Task: estimate the r²SCAN result for NbBa3As3O in Pnma.
Answer: rigidity modulus 17 GPa and Young's modulus of elasticity 45 GPa

Task: estimate the r²SCAN result for RbPt2Se3 in R-3m.
Answer: rigidity modulus 15 GPa and Young's modulus of elasticity 39 GPa